Computed values

r²SCAN+rVV10 on rescaled PBEsol geometries gives the surface step with line direction [001] on the (110) plane of Mo (Im-3m) (non-reconstructed (320) vicinal slab, 1 ML step height, 11.1 Å terrace width) (remark: this method missed its lab check) a step formation energy E_step per unit cell along the step of 731 meV and a step energy per unit length of 232.1 meV/Å.
transition-state theory on r²SCAN+rVV10 predicts that the reaction [C5H4N]* + Hf(OtBu)4 → OtBu* + [C5H4N]Hf(OtBu)3* (Hf(OtBu)4 = tetrakis(tert-butoxo)hafnium) at a full inhibitor layer of pyridine (bound by pyridine → C5H4N* + ½ H2; 4.7 per nm²) on W(110) (clean surface) (at a gas pressure of 10 Pa, in a 1.48 nm² simulation cell) (remark: not checked against measurements; from a constrained structure, not a true saddle; with estimated vibrations) has a log10 of the pre-exponential factor for the reaction from the adsorbed state in s⁻¹ at 250 °C of 9.7 and a log10 k_fwd (k_fwd in s⁻¹, adsorbed reactant) at 250 °C of -67.6.
rev-vdW-DF2 predicts that an ordered monolayer of the phosphonic acid C6H7O3P (R-PO(OH)2 → RPO3H* + H*, R = phenyl, H* on a surface anion) on bare α-Al2O3(0001) (2.56 molecules per nm², 1 per cell) (remark: this kind of calculation missed its lab check; such tilts were far too large; protons moved, so the layer isn't quite the equation's product; includes a rearrangement of the surface) has an inclination of the molecular tails to the surface normal of 6 °.
ωB97M-V//ωB97X-D3(BJ) (ωB97X-V for some structures) gives the gas-phase reaction MoO2Br2 + Si(NH2)4 → MoO(NHSi(NH2)3)(OH)Br2 (second reactant: a molecular model of an amino group; surface modeled: silicon nitride) (remark: not checked against measurements; another of the model's groups binds in the highest saddle, which may lie too low) an enthalpy barrier at 298 K with respect to the free reactants on the singlet potential energy surface of 55.5 kJ mol⁻¹.
r²SCAN+rVV10 gives the reaction SnCl4 → SnCl3* + Cl* (opening one of the surface's Si-O bonds) on dried amorphous SiO2 surface exposing strained Si sites (free OH density 1.4 nm⁻²) (slab cell with a surface area of 1.45 nm²) (remark: not checked against measurements; one patch of a glass that a learned potential made; the slab has a lower form) an E(adsorbed products) − E(separated reactants) of -2.51 eV.
scalar-relativistic r²SCAN gives a neutral Zn atom interacting with a neutral As atom in vacuum (in the lowest electronic state located) an ε_HOMO(R = 1.2 Å) of -6.15 eV, an ε_HOMO(R = 1.3 Å) of -5.89 eV, an ε_HOMO(R = 1.4 Å) of -5.68 eV, an ε_HOMO(R = 1.5 Å) of -5.48 eV, an ε_HOMO(R = 1.6 Å) of -5.31 eV and an ε_HOMO(R = 1.8 Å) of -5.00 eV.
ωB97M-V without VV10//ωB97X-D3(BJ) gives gaseous TiOCl2 (name: dichlorooxotitanium) (remark: not checked against measurements) a mean electronic polarisability at zero frequency of 9.34 Å3.
r²SCAN-D4//ωB97X-D3(BJ) gives the oxo-transfer reaction MoO2Cl2 + CO → MoOCl2 + CO2 in the gas phase (remark: the same calculation in ωB97M-V missed its lab check on activation energies) a ΔH‡ (298 K, triplet path, vs. separated reactants) of 244.7 kJ mol⁻¹.
HSE gives an As–Cl defect pair (As_{Si}–Cl_{i}) in diamond cubic Si (Fd-3m) (most stable configuration of each charge state) (remark: the pair may not be bound) a (+2/0) charge transition level above the VBM at -1.5% hydrostatic volume change of 0.436 eV, a (+2/0) charge transition level above the VBM at +1.5% hydrostatic volume change of 0.456 eV, an ε(+2/0) − E_VBM at +2% (001) biaxial strain, lowest-energy orientation of 0.277 eV, a defect level E(+2/0) − E_v in the most stable orientation, uniaxially stressed along [110] to -1% strain of 0.361 eV and a defect level E(+2/0) − E_v in the most stable orientation, uniaxially stressed along [110] to +1% strain of 0.396 eV.
r²SCAN+rVV10 on rescaled rev-vdW-DF2 geometries gives substitutional C at a site 4.4 Å below the Ru(10-11) surface (relaxed C position: off-site) (remark: the same calculation in rev-vdW-DF2 missed its lab check on pure metals) a substitution energy of C for Ru (C referenced to gas-phase CH4 minus 2 H2, Ru to solid Ru) of 4.78 eV.
ωB97M-V/SMD//B3LYP-D4 predicts that the transition state in the aqueous oxidation of the Ge-Sn bond of GeH3-SnH3 (a cluster model of GeSn) by HO2⁻ (3 further explicit waters, etchant at 1 mol/L, one-step oxidation; at this point: Ge-O forms, Sn-O forms, Ge-Sn breaks, O-O breaks and H transfer) has a Ge-Sn Wiberg bond order (bond to the leaving group) of 0.69, an IAO net charge q(Ge) of the central atom of 0.29 e, an IAO charge on the leaving Sn of 0.63 e and a Wiberg bond order of the Ge–O bond being formed of 0.34.
r²SCAN predicts that substitutional Cu on the W site in amorphous W39Si23N38 (sample mean, one value per site) (remark: a learned potential made the glass) has a net atomic charge of Cu from Bader analysis of 0.15 e, a Cu Bader volume of 12.7 Å3, a magnetic moment per Cu atom of 0.0 μ_B and a distance between Cu and the closest atom of 2.05 angstrom.